Calculated properties

Within PET-OMat-S (machine-learned potential), Ta<sub>3</sub>VC<sub>4</sub> (Pm-3m, No. 221) (-0.8% uniaxial deformation along [001]) is found to have a cell volume per atom of 11 Å³ per atom.
Within PET-OMat-S (machine-learned potential), Ru2NiSn3 (Cmmm) is found to have a cell volume per atom of 19 Å³ per atom.
InGaS3 (P61) (-3% uniaxial strain along [0001]) was studied in DFT-PBEsol, where its cell volume per atom equals 23 Å³ per atom.
Sc2Zr3Co2 (C2/m) (at 1.5 GPa) was studied in DFT-r2SCAN, where its cell volume per atom equals 19 Å³ per atom.
WSeTe (Cm, No. 8) was studied in r²SCAN+D3(BJ), where its cell volume per atom equals 24 Å³ per atom.
Within GFN1-xTB (tight binding), ZrNb<sub>2</sub>MoS<sub>8</sub> (P3m1, No. 156) (remark: doubtful: it relaxed to a cell whose proportions differ from the given one's by over 8%) is found to have a cell volume per atom of 18 Å³ per atom.
Cu7S5SeTe (R3m) was studied in DFT-PBEsol, where its cell volume per atom equals 18 Å³ per atom.
Ca<sub>2</sub>HfZrSb<sub>4</sub> (P2/m, No. 10) was studied in DFT-PBEsol, where its cell volume per atom equals 27 Å³ per atom.
AgFeTi3O8 (Cm) was studied in PBE+U, where its cell volume per atom equals 12 Å³ per atom.
He (Fm-3m, No. 225) was studied in r²SCAN+D3(BJ) (remark: doubtful: two programs disagree under rVV10), where its cell volume per atom equals 40 Å³ per atom.
Within DFT-r2SCAN, Ti<sub>5</sub>W<sub>3</sub>CN<sub>3</sub> (Imm2, No. 44) (8 GPa) is found to have a cell volume per atom of 12 Å³ per atom.
Cr2VNb2N5 (P1) was studied in PET-OMat-S (machine-learned potential), where its cell volume per atom equals 10 Å³ per atom.
Within HSEsol+SOC, W2Ru5Ir (Amm2) is found to have a cell volume per atom of 14 Å³ per atom.
Within DFT-PBEsol, Na<sub>2</sub>Hg<sub>2</sub>CaBi<sub>2</sub> (R-3m, No. 166) (+1% (0001) biaxial strain) is found to have a cell volume per atom of 30 Å³ per atom.
AuSbTe<sub>2</sub> (Amm2, No. 38) was studied in mBEEF, where its cell volume per atom equals 26 Å³ per atom.
Co6PtGe4 (P3m1) (+3% biaxial strain in the (0001) plane) was studied in PET-OMat-S (machine-learned potential), where its cell volume per atom equals 14 Å³ per atom.
Within PET-OMat-S (machine-learned potential), Cr<sub>3</sub>Fe (Cmcm, No. 63) is found to have a cell volume per atom of 11 Å³ per atom.
Co<sub>3</sub>Pt<sub>5</sub> (P4/mmm, No. 123) was studied in DFT-PBEsol, where its cell volume per atom equals 13 Å³ per atom.
Within vdW-DF-cx, C<sub>4</sub>H<sub>10</sub>N<sub>2</sub>S<sub>4</sub> (P2<sub>1</sub>/c, No. 14) (6 GPa) (remark: doubtful: the k-mesh, or the interpolation on it, may be too coarse) is found to have a cell volume per atom of 9 Å³ per atom.
Within DFT-PBEsol, Cd<sub>3</sub>SnSe<sub>3</sub>Te (Amm2, No. 38) is found to have a cell volume per atom of 24 Å³ per atom.
Within MACE-MPA-0 (machine-learned potential), BaCuBiS<sub>3</sub> (P2<sub>1</sub>/m, No. 11) (-0.75% uniaxial deformation along [010]) is found to have a cell volume per atom of 26 Å³ per atom.
Within PET-OMat-S (machine-learned potential), UVC2 (Pnma) (+0.75% uniaxial strain along [001]) is found to have a cell volume per atom of 12 Å³ per atom.
Cs4Au2PSb (Amm2) was studied in TPSS, where its cell volume per atom equals 39 Å³ per atom.
Within DFT-HSE06, PdAgF<sub>4</sub> (C2/m, No. 12) is found to have a cell volume per atom of 15 Å³ per atom.